{"formula": "cubic ReW", "sg": "Pm-3m", "case": "at 16 GPa", "xc": "DFT-PBE", "lattice constant a [Å]": 3.103, "density [g/cm³]": 20.57, "mean distance to the nearest neighbour [Å]": 2.687, "mean distance from the W site to its 8 nearest neighbours [Å]": 2.687}
{"formula": "rock-salt ScN", "sg": "Fm-3m", "case": "+3% biaxial strain in the (001) plane", "xc": "PET-OMat-S (machine-learned potential)", "energy relative to the unstrained cell [meV/atom]": 24.27, "mean in-plane stress, positive in tension [GPa]": 10.48}
{"formula": "trigonal Nb₂ZrBa₃O₉", "sg": "P-3m1", "xc": "MACE-MPA-0 (machine-learned potential)", "volume [Å³/atom]": 14.7}
{"formula": "YScInN3", "sg": "Imm2", "xc": "DFT-PBE", "elastic Debye temperature [K]": 552.4}
{"formula": "cubic GeSb", "sg": "Fm-3m", "xc": "DFT-PBE", "volume [Å³/atom]": 24.7}
{"formula": "rhombohedral AlGaZnO₄", "sg": "R3m", "case": "+2.25% shear strain between [11-20] and [1-100]", "xc": "DFT (LDA)", "calculated band gap [eV]": 1.93}
{"formula": "orthorhombic AuIrLi", "sg": "Imma", "xc": "PET-OMat-S (machine-learned potential)", "remark": "without LO-TO splitting", "top optical phonon [cm-1]": 269}
{"formula": "Cu2ZnSnO4", "sg": "P4mm", "case": "at 3 GPa", "xc": "r2SCAN+D3(BJ)", "lattice constant a [Å]": 3.802, "lattice constant c [Å]": 7.147, "density [g/cm³]": 6.029, "mean distance to the nearest neighbour [Å]": 1.968, "shortest distance from Cu to its first shell of neighbours [Å]": 1.925, "longest distance from Cu to its first shell of neighbours [Å]": 1.935}
{"formula": "Mn3B2TiO8", "sg": "Pmc21", "xc": "DFT-r2SCAN", "net moment [μB/atom]": 0.36}
{"formula": "rhombohedral ordered Sn₀.₇₅Si₀.₂₅O₂", "sg": "R-3", "case": "+2.4% biaxial strain in the (0001) plane", "xc": "revPBE", "remark": "doubtful", "hole mass (harmonic mean over directions) [m_e]": 2.155}
{"formula": "Pb4Ta2O9", "sg": "P-3m1", "xc": "MACE-MPA-0 (machine-learned potential)", "lowest optical phonon at the zone centre (negative if imaginary) [cm⁻¹]": -144.9}
{"formula": "monoclinic HfO2", "sg": "P21/c", "case": "+1.5% biaxial strain in the (001) plane", "xc": "DFT-PBEsol", "longest distance from Hf to its first shell of neighbours [Å]": 2.250, "strain normal to the (001) plane [%]": -1.311}